Computed values

At the optB88-vdW//r2SCAN+rVV10 level, the reaction APTES → C9H22NO3Si* + H* (by N-H scission; APTES = (3-aminopropyl)triethoxysilane) on amorphous Al2O3 with 7.2 OH per nm² (1.11 nm² cell) (remark: not checked against measurements; one patch of a glass that a learned potential made; the slab has a lower form) shows an energy of the adsorbed products relative to the separated reactants of -1.26 eV. At the optB88-vdW//rev-vdW-DF2 level, the surface dissociation step N2(ad) → 2 N(ad) on iridium(211) (remark: not checked against measurements) shows a ΔE_rxn (species adsorbed separately) of -0.25 eV. According to RPBE//rev-vdW-DF2, conversion of surface-bound cyclo[CCHCHCHCHCH] to cyclo[CCCHCHCHCH] by O adatoms, with OH* as co-product, on Ru(10-15) (remark: not checked against measurements) has a ΔE_rxn (species adsorbed separately) of 0.37 eV. At the r2SCAN+rVV10 level, the reaction [C4H9O3P]H* + HfCl4 → [C4H9O3P]HfCl3* + HCl at a full inhibitor layer of butylphosphonic acid (bound by BuPO3H2 + OH* → PC4H10O3* + H2O; 0.7 per nm²) on methylated amorphous SiO2 (a model of SiOCH), with 2.8 Si-CH3 and 1.4 OH per nm² (1.45 nm² cell) (remark: not checked against measurements; a chelated product may be lower; one patch of a glass that a learned potential made; the slab may have a lower form) shows a ΔE_r for non-interacting reactants going to non-interacting products of -0.29 eV. At the rev-vdW-DF2 level, the reaction Ti(CH3)CpCl2* → TiCpCl2* + CH3* on Al-terminated Al3Ti(110) (remark: this method puts whole depositions too far uphill) shows a ΔE_rxn (species adsorbed separately) of -0.64 eV. According to RPBE//rev-vdW-DF2, the reaction Ti(HN(CH3)2)Cp(NH)* → TiCp(NH)* + HN(CH3)2* on N/Ti-terminated TiN(100) (remark: this method puts whole depositions too far uphill) has a ΔE_rxn (species adsorbed separately) of -0.38 eV. At the HSE06-D3(BJ)//r2SCAN+rVV10 level, the reaction N-H* + SiMe3(NHSiMe3) → N-SiMe3* + SiMe3(NH2) (SiMe3(NHSiMe3) = hexamethyldisilazane) on amorphous Si3N4 with 4.3×10¹⁴ cm⁻² NH2 and 4.3×10¹⁴ cm⁻² NH (A = 1.16 nm² per cell) (remark: not checked against measurements; its edge-sharing tetrahedra may be unusually reactive; one patch of a glass that a learned potential made; the slab has a lower form) shows an energy of the adsorbed products relative to the separated reactants of -1.23 eV, a ΔE_r for non-interacting reactants going to non-interacting products of -0.30 eV and an E_des of the gaseous product of 0.93 eV. According to PBE0-D3(BJ) on r2SCAN+rVV10 geometries, the reaction Si-O + H2 → Si-H + H-O of one molecule with one Si-O bond in borophosphosilicate glass with three B and two P to 14 Si (modelled as Si28B6P4O75) (at one 1.62 Å bond picked for a low product, with the attacked Si bonded to 4 O, and the leaving O to 1 B and 1 Si at an angle of 121° to the bond) (remark: the same calculation in r2SCAN+rVV10 missed its lab check on reaction energies; the glass is a bond-switching model; other bonds change too; includes a lasting rearrangement of the glass) has a reaction energy relative to the gas-phase molecule and the pristine glass (negative = exothermic) of 0.40 eV.